First-principles data

compound & symmetry & method & static k value \\
\hline
barium yttrium oxide & Fd-3m & PBEsol & 15.6 \\